DFT results

- AuCu3-type Ir3U(111) surface, 11.6-Å-thick slab: LDA+SOC calculated bandgap 0.00 eV [experiment: bulk Ir3U (AuCu3 type, Pm-3m): band gap 0 eV (a metal, no gap)]